First-principles data

α-cristobalite SiO2(101) surface with 4.9 single silanol groups per nm², C atom (in a molecule with no bond to the surface; bonded to H, O and C) of intact adsorbed butanal, at a coverage of 0.61/nm² by r2SCAN on r2SCAN+rVV10 geometries (remark: at best metastable, as a reacted form is lower) -> Q_Bader of C (ground state) 0.97 e
a-HfO2 with OH coverage of 6.7 nm⁻², surface Hf atom (bonded to 6 O, and to Cl of the adsorbate; 3.1 Å below the adsorbate-free surface's top heavy atom) beside the adsorbed product of the step O-H* + HfCl4 → O-HfCl3* + HCl, at a coverage of 0.84/nm² by r2SCAN on r2SCAN+rVV10 geometries (remark: one small patch, and a learned potential made the glass; the product may have lower forms) -> Q_Bader of Hf (ground state) 2.65 e, net Bader charge of the core-ionized hafnium atom, core-hole charge included 2.79 e
reaction HfCl3(OSiH3)(g) + e⁻ → HfCl2(OSiH3)⁺(g) + Cl⁻(g) + e⁻ by B2GP-PLYP-D3(BJ)//ωB97X-D3(BJ) (remark: not checked against measurements) -> E_th (thermochemical, 0 K) 9.05 eV
surface reaction MoCl4_ads → MoCl3_ads + Cl_ads on single-crystal Mo(111) by rev-vdW-DF2 (remark: this method missed its lab check; it probably has a faster way to split; the saddle is mainly another motion than the bond's breaking; further bonds break past the saddle) -> E_a from the adsorbed reactant 0.07 eV, E_TS relative to the gas-phase reactant -5.59 eV
reaction AlBr3(g) → AlBr2(g) + Br(g) by B2GP-PLYP-D3(BJ)//ωB97X-D3(BJ) (remark: not checked against measurements) -> 0 K bond dissociation energy 4.14 eV
Si-terminated TaSi2(10-12) with an adlayer of Ta atoms, 1.53 nm² surface supercell by rev-vdW-DF2 (remark: not checked against measurements; the surface itself rearranges; lies above a mixture of thinner and denser layers in rev-vdW-DF2) -> adlayer formation energy per adsorbate at 3.9/nm², with bulk Ta as the reference state 0.55 eV
Ca-doped SrTiO3 perovskite (1 Ca replacing Sr per 8 f.u.), stress-free, space group P1, pseudocubic axes a ≤ b ≤ c by r2SCAN+rVV10 (remark: not checked against measurements; functionals disagree on whether it's polar; omits the quantum motion that keeps real SrTiO3 non-polar; includes local shifts around the defects) -> average polar displacement of Ti along a 0.040 angstrom, average polar shift of Ti in the b direction 0.042 angstrom, mean Ti polar displacement along the c axis 0.008 angstrom
CH3F/cubic TaN(100) adsorption system (bare surface, distorted), undissociated, 0.65 molecules/nm² by RPBE (remark: the same calculation in r2SCAN+rVV10 missed its lab check; the thin slab distorts; the surface is metastable, as it has a lower form; at best metastable, as a reacted form is lower in r2SCAN+rVV10) -> adsorbate binding energy E_b (more negative = stronger binding) -0.08 eV
Cr–I pair (neutral atoms, isolated), lowest state identified, atoms colliding head-on, vs. initial relative kinetic energy by scalar-relativistic CCSD(T) (remark: not checked against measurements) -> r_min at 1000 eV 0.617 angstrom
pristine iridium (111) substrate, surface Ir atom (bonded to 9 Ir, and to Cl of the adsorbate; level with the adsorbate-free surface's top heavy atom; one of 4 alike) beside the adsorbed product of the step TaCl5 → TaCl4* + Cl*, at a coverage of 0.98/nm² by r2SCAN on r2SCAN+rVV10 geometries (remark: the product may have lower forms) -> Q_Bader of Ir (ground state) 0.06 e, net Bader charge of the core-ionized iridium atom, core-hole charge included -0.10 e, initial-state Ir 4f7/2 CLS range over like atoms (max − min) 0.11 eV
asymmetric CSL grain boundary in bcc W (Σ = 27, 35.4°, (1 -4 1)/(-11 -4 5)) with an O interstitial, MLFF-screened site, rank 1 out of 88 counting from the most stable, areal solute concentration 0.78 atoms/nm² by PBEsol + Landauer transport (remark: the same calculation in r2SCAN missed its lab check on pure metals' clean boundaries) -> RA_doped − RA_clean 0.072 fΩ m², resistance–area product (RA) 1.44 fΩ m², mean electron reflectance with the (1 -4 1) grain as the incident side 57.8 %, mean electron reflectance with the (-11 -4 5) grain as the incident side 57.0 %, Landauer conductance divided by cross-sectional area 0.3996 ×10¹⁵ S/m²
AlN (aluminum nitride), mercury substituting for aluminum (HgAl), M_tot = 1 μ_B at q = 0, M_tot = 0 μ_B at q = -1 by HSE06 -> acceptor level (0/1-) above E_v 1.22 eV, acceptor level (0/1-) below E_c 4.38 eV
a free-standing (101) film of 12 cation layers cut from polar orthorhombic (Pca21) ZrO2, polar axis c, with 1 × (OH⁻ added on the positive face and H⁺ added on the negative face) per 37 Å² cell by r2SCAN+rVV10 (remark: not checked against measurements) -> out-of-plane distance between metal-ion layers 7 and 8, numbered from the positively poled face 1.824 angstrom, out-of-plane distance between metal-ion layers 8 and 9, numbered from the positively poled face 1.842 angstrom, out-of-plane distance between metal-ion layers 9 and 10, numbered from the positively poled face 1.803 angstrom, out-of-plane distance between metal-ion layers 10 and 11, numbered from the positively poled face 1.924 angstrom, out-of-plane distance between metal-ion layers 11 and 12, numbered from the positively poled face 1.638 angstrom
reaction FSO3H(g) → HOSFO(g) + O(g), parent molecule: fluorosulfonic acid by r2SCAN-D4//ωB97X-D3(BJ) (remark: not checked against measurements) -> 0 K bond dissociation energy 4.45 eV
amorphous InGaZnO4 with 6.9 OH per nm², surface Ga atom (bonded to 4 O, and to N of the adsorbate; 2.3 Å below the adsorbate-free surface's top heavy atom) beside intact adsorbed aniline, coverage 0.86 per nm² by HSE06 ΔSCF on r2SCAN+rVV10 geometries (remark: its lab check passed, but had no case like this; one small patch, and a learned potential made the glass; the surface is metastable, as it has a lower form) -> binding energy offset of the gallium 2p3/2 photoemission peak from the substrate's own peak 0.51 eV
palladium grain-boundary diffusion along the CSL Σ5 (310)[001] symmetric tilt boundary in face-centred cubic gold by RPBE (remark: the same calculation in r2SCAN missed its lab check; may depend on the cell's width) -> segregation energy from the Au lattice interior, most stable bulk site as reference (negative = stable segregation) 0.03 eV